Calculated properties

- LiB6C (#38): r2SCAN meta-GGA energy above the convex hull of competing phases -35 meV per atom
- Ac2Hg2InGa5 (#115): r2SCAN meta-GGA energy above the convex hull of competing phases 8 meV per atom, D(EF) 0.15 per eV per atom